{"compound": "α-cristobalite SiO2(101) with 4.9 single silanols per nm²", "system": "reaction O-WCl4* + H2 → O-WHCl3* + HCl (co-reactant's ligand exchange; following O-H* + WCl5 → O-WCl4* + HCl; the grafted W is bonded to one O and one OH of the surface), 1.63 nm² cell", "method": "transition-state theory on HSE06-D3(BJ)//r2SCAN+rVV10", "remark": "r2SCAN+rVV10 missed its lab check on barriers", "log10(rate/s⁻¹) per free site from the gas at 1 Torr, 100 °C": -7.0, "log10(rate/s⁻¹) per free site from the gas at 1 Torr, 200 °C": -4.5, "log10(rate/s⁻¹) per free site from the gas at 1 Torr, 300 °C": -2.9, "log10(rate/s⁻¹) per free site from the gas at 1 Torr, 400 °C": -1.8}
{"compound": "Ge(111):H (1 H per top Ge)", "system": "etch step (*Ge)GeH2(OH) + H2O(g) → *GeH + GeH2(OH)2(g) (H2O breaking the last Ge-Ge back bond), computational cell spanning 1.25 nm² in the surface plane", "method": "transition-state theory on HSE06-D3(BJ)//r2SCAN+rVV10 with a ωB97M-V cluster correction", "remark": "r2SCAN+rVV10 missed its lab check on barriers", "log10(r/s⁻¹) for barrier crossing per vacant site from the gas at 1 Torr and 25 °C": -21.7, "log10(r/s⁻¹) for barrier crossing per vacant site from the gas at 1 Torr and 250 °C": -11.4, "log10(r/s⁻¹) for barrier crossing per vacant site from the gas at 1 Torr and 600 °C": -5.9, "log10 of the rate constant in s⁻¹ for reaction from the adsorbed state at 25 °C": -16.5, "log10 of the rate constant in s⁻¹ for reaction from the adsorbed state at 250 °C": -4.6, "log10 of the rate constant in s⁻¹ for reaction from the adsorbed state at 600 °C": 1.7}